Simulation summary

WC gives the point defect S_C in trigonal Mo2PtC (space group No. 164) (substitution level 1/9) (remark: doubtful: it includes the strain energy of another functional's geometry) a substitution energy of 1.8 eV.
r2SCAN+D4 gives the point defect P_S in tetragonal ordered BeS0.5Se0.5 (space group No. 115) (substitution level 1/16) a substitution energy of 3.2 eV.